Compound	Case	Theory	Remark	Result
amorphous Si44O66 cell representing SiOₓ at x = 1.5	reaction Si-Si + HCl → Si-Cl + H-Si of one molecule with one Si-Si bond, at one 2.33 Å bond picked as typical, with the attacked Si bonded to 3 O and 1 Si, and the leaving Si to 1 O and 3 Si at angles of 104°, 108° and 114° to the bond	r2SCAN+rVV10	the glass is a bond-switching model; other bonds change too	change in zero-point energy from the isolated gas molecule and empty glass to the transition state 0.02 eV
amorphous ZnSnO3	reaction Sn-O + NH3 → Sn-NH2 + H-O of one molecule with one Sn-O bond, at one 2.06 Å bond picked as typical, with the attacked Sn bonded to 6 O, and the leaving O to 2 Zn and 2 Sn at angles of 91°, 98° and 104° to the bond	r2SCAN+rVV10	a learned potential made the glass; other bonds change too; rough, as the saddle's unstable mode wasn't resolved; the attacked bond doesn't fully break; includes a lasting rearrangement of the glass	change in zero-point energy from the isolated gas molecule and empty glass to the transition state 0.07 eV
NH2/NH-terminated a-Si3N4 (4.3 NH2 nm⁻², 4.3 NH nm⁻²)	etch step (*N)2(*NH)SiF + HF(g) → (*N)(*NH)SiF2 + *NH (HF breaking the Si-N back bond (to *N)), at the Si that starts bonded to F at 1.61, N at 1.70, N at 1.78 and N at 1.82 Å, whose 1.78 Å bond breaks, 1.16 nm² cell	r2SCAN+rVV10	one patch of a glass that a learned potential made; one site of one small amorphous model; the surface is metastable, as it has a lower form	zero-point energy correction to the TS energy with respect to the isolated reactants 0.04 eV
clean (2×2)-reconstructed InN(0001) with indium adatoms	reaction NH2N(CH3)2(g) → NH2* + N(CH3)2* (dissociative adsorption; NH2 goes to the In rest atom and N(CH3)2 to the In adatom) at an adatom and the nearest rest atom (bare In and bare In), 1.30 nm² cell	r2SCAN+rVV10	its electronic state is in doubt	ZPE correction to the transition state energy, referenced to the separated reactants -0.04 eV; zero-point energy correction to the reaction energy from the separated reactants to the product -0.04 eV
glassy GeS2	reaction S-S + HBr → S-Br + H-S of one molecule with one S-S bond, at one 2.06 Å bond picked for a low transition state, with the attacked S bonded to 1 S and 1 Ge, and the leaving S to 2 S at an angle of 107° to the bond	r2SCAN+rVV10	a learned potential made the glass; the highest of 3 saddles; a higher saddle may lie on the way	change in zero-point energy from the isolated gas molecule and empty glass to the transition state 0.04 eV
amorphous SiC:H with a hydrogen content of 42 at.% (simulation cell Si40C44H60)	reaction Si-Si + H2S → Si-SH + H-Si of one molecule with one Si-Si bond, at one 2.31 Å bond picked as typical, with the attacked Si bonded to 1 H, 2 C and 1 Si, and the leaving Si to 2 C and 2 Si at angles of 103°, 113° and 114° to the bond	r2SCAN+rVV10	the glass is a bond-switching model; other bonds change too	change in zero-point energy from the isolated gas molecule and empty glass to the transition state 0.00 eV
a-Si:H with 10 at.% H (H12Si108 model)	reaction Si-H + H2S → Si-SH + H2 of one molecule with one Si-H bond, at one 1.5 Å bond picked for a low product, with the attacked Si bonded to 1 H and 3 Si, and the leaving H to 1 Si	r2SCAN+rVV10	a learned potential made the glass; some cells of the glass have a lower form	change in zero-point energy from the isolated gas molecule and empty glass to the transition state -0.03 eV; ΔE_ZPE for the reaction of the free gas with the empty glass, with the by-product removed to the gas phase -0.08 eV